DFT results

When LaRhP (lanthanum rhodium phosphide) [I41md, #109] (-1.6% [110] uniaxial strain) is calculated with r²SCAN+rVV10, the V/N is 20.2 Å³/atom.